First-principles data

compound	space group	case	functional	remark	result
gaseous MoO(NH2)2	-	name: diamidooxomolybdenum	ωB97M-V//ωB97X-D3(BJ)	not checked against measurements	vertical detachment energy of the anion 1.10 eV
hydroxylated α-cristobalite SiO₂(101) with 4.9 single silanols per nm²	-	etch step (*O)3Si(OH) + H2O(g) → (*O)2Si(OH)2 + *OH (H2O breaking the Si-O back bond), 1.63 nm² cell	r2SCAN+rVV10	-	net Bader charge on the reacting Si atom at the saddle point 3.34 e; net Bader charge on the reacting H atom at the saddle point 0.65 e
gas-phase dissociation SiF(OMe)3 → Si(OMe)3 + F	-	-	ωB97M-V//ωB97X-D3(BJ)	not checked against measurements	bond dissociation energy D_0 7.10 eV
I atom elimination from CoI(CO)₂ upon gas-phase electron capture to leave the Co(CO)₂⁻ anion	-	-	B2GP-PLYP-D3(BJ)//ωB97X-D3(BJ)	not checked against measurements; a ground state's spin is unsure	thermochemical threshold at 0 K 2.35 eV
hydroxylated bixbyite-phase Y₂O₃(111) with 3.1 × 10¹⁴ bridging OH per cm²	-	band of the O-H stretch of OH bonded to three Y (6 modes per cell), 1.9 nm² cell	PBEsol	not checked against measurements	absolute IR intensity A per cell (E-field perpendicular to the surface) 66 km/mol
ZrSi₂	Cmcm, no. 63	off-center O on Si's site, the 4c Si site whose nearest neighbor is Si at 2.60 Å	PBEsol	not checked against measurements	relative formation energy of O (most stable site = 0) under extreme Zr-rich conditions, at which a native defect forms at no energy cost 0.80 eV; relative formation energy of O (most stable site = 0) under extreme Si-rich conditions, at which a native defect forms at no energy cost 2.11 eV; defect formation energy relative to the lowest-energy O site, with chemical potentials halfway between their extremes 0.80 eV
amorphous 10:1:1 indium-gallium-zinc oxide	-	O atom (bonded to 4 In; 2.26 Å from the defect) at an O vacancy holding two H (charge +2; as one H on metal and a hydroxyl; the missing O was bonded to 4 In; nearest metals In at 2.1 Å, In at 2.2 Å, In at 2.3 Å, In at 2.3 Å and In at 3.4 Å)	r2SCAN	such values missed their lab check; a learned potential made the glass	NQCC C_Q for ¹⁷O 2.71 MHz; asymmetry parameter of the nuclear quadrupole interaction 0.66
β-Si3N4(0001) with 6.0 NH2 and 6.0 NH per nm²	-	etch step (*N)2SiF2 + CH2F2(g) → (*N)SiF3 + *N(CH2F) (CH2F2 breaking the Si-N back bond; once the site has reacted with 1 HF; the site also has a dative bond to *NH2), 1.50 nm² cell	transition-state theory on RPBE//r2SCAN+rVV10	r2SCAN+rVV10 missed its lab check on barriers	lg(r/s⁻¹) per free surface site at 25 °C, starting from the gas at a pressure of 1 Torr -55.2; lg(r/s⁻¹) per free surface site at 250 °C, starting from the gas at a pressure of 1 Torr -31.2; lg(r/s⁻¹) per free surface site at 600 °C, starting from the gas at a pressure of 1 Torr -18.1
gaseous tetrakis(ethylmethylamido)zirconium (Zr(NEtMe)4)	-	Zr atom (bonded to 4 N), isolated molecule	PBEsol ΔSCF on r2SCAN+rVV10 geometries	its lab check passed, but lacked some of these elements; less sure for a transition metal in a compound	Zr 3d5/2 XPS peak shift in binding energy, referenced to Zr with 4 bonded Cl neighbours in ZrCl₄ vapour -4.09 eV
an O vacancy near the interface of HfO2 on Si(001)	-	3.8 Å into the amorphous HfO2 from interface 1, the upper (001) face of Si against HfO2, at a site bonded to 4 Hf	TASK	one site in one model; one charge is only metastable; not converged with the cell's size; a lower structure may be missing; the same calculation in HSE06 missed its lab check	ε(+2/+1) − E_VBM, Si 1.93 eV; ε(+2/0) − E_VBM, Si 1.76 eV
clean Si-Co-Si trilayer-terminated CoSi₂(111)	-	surface Co atom (bonded to 7 Si, and to Cl and Ti of the adsorbate; 0.4 Å below the adsorbate-free surface's top heavy atom) beside reacted TiCl4 (split into Cl3Ti (on Co and Si) and Cl (on Co and Si)), coverage 0.91 per nm²	r2SCAN ΔSCF on r2SCAN+rVV10 geometries	its lab check passed, but had no case like this; other products may be lower	Co 2p3/2 CLS relative to the substrate component -0.09 eV; Co 2p3/2 CLS in the initial-state approximation, relative to the substrate peak 0.14 eV; final-state component of the Co 2p3/2 CLS (referenced to the substrate line) -0.23 eV
HfO₂:Ti (Pca2₁, Ti on 12.5% of cation sites)	-	stress-free, one quasi-random Hf28Ti4O64 cell, single domain, axis 1 the long one and 3 along the polarization as counted from fluorite	PBEsol	not checked against measurements	piezoelectric coefficient d31 -7.6 pm/V; piezoelectric coefficient d32 -2.1 pm/V; piezoelectric coefficient d15 -6.6 pm/V; piezoelectric coefficient d24 8.6 pm/V